DFT results

formula  symmetry  system  functional  maximum host-atom displacement Δr_max [Å]
double perovskite Sr2AlTaO6  Fm-3m  neutral point defect Li(i), periodic cell with 40 atoms  PBEsol  0.326